[r²SCAN+rVV10 shifted to the HSE06 gap] RbAgThCl6 (rubidium silver thorium chloride) (P-31c): static refractive index n(0) = 1.67, clamped-ion dielectric permittivity ε(∞) = 2.78, n at 589 nm = 1.69, long-wavelength birefringence = 0.013, optical birefringence at 589 nm = 0.015, constringence = 41
[r²SCAN+rVV10 shifted to the HSE06 gap] C14H14BrNO2 (Cc): static refractive index n(0) = 1.70, clamped-ion dielectric permittivity ε(∞) = 2.90, n at 589 nm = 1.73, long-wavelength birefringence = 0.222, optical birefringence at 589 nm = 0.241, constringence = 35
[r²SCAN+rVV10 shifted to the HSE06 gap] C13H13AgN4O3S (P-1): static refractive index n(0) = 1.87, clamped-ion dielectric permittivity ε(∞) = 3.49, n at 589 nm = 1.96, long-wavelength birefringence = 0.566, optical birefringence at 589 nm = 0.708, constringence = 12
[r²SCAN+rVV10 shifted to the HSE06 gap] Cs2NpBr8 (cesium neptunium bromide) (C2/m): static refractive index n(0) = 1.82, clamped-ion dielectric permittivity ε(∞) = 3.32, n at 589 nm = 1.91, long-wavelength birefringence = 0.397, optical birefringence at 589 nm = 0.512, energy at which direct absorption first reaches 1 per micrometre = 2.82 eV
[r²SCAN shifted to the HSE06 gap] ZnAs2 (P43212): static refractive index n(0) = 3.19, clamped-ion dielectric permittivity ε(∞) = 10.2, n at 589 nm = 3.94, long-wavelength birefringence = 0.070, optical birefringence at 589 nm = 0.286, energy at which direct absorption first reaches 1 per micrometre = 1.93 eV
[r²SCAN+rVV10 shifted to the HSE06 gap] Cs3BaSr2Br9 (cesium barium strontium bromide) (P-3m1): static refractive index n(0) = 1.66, clamped-ion dielectric permittivity ε(∞) = 2.75, n at 589 nm = 1.69, long-wavelength birefringence = 0.008, optical birefringence at 589 nm = 0.009, constringence = 35
[r²SCAN+U shifted to the HSE06 gap] Mn2O(BO3) (P21/c): static refractive index n(0) = 2.05, clamped-ion dielectric permittivity ε(∞) = 4.19, n at 589 nm = 2.24, long-wavelength birefringence = 0.305, optical birefringence at 589 nm = 0.573, energy at which direct absorption first reaches 1 per micrometre = 2.51 eV
[r²SCAN shifted to the HSE06 gap + SOC] BiGaO3 (Pnma): static refractive index n(0) = 2.49, clamped-ion dielectric permittivity ε(∞) = 6.22, n at 589 nm = 2.63, long-wavelength birefringence = 0.049, optical birefringence at 589 nm = 0.060, constringence = 14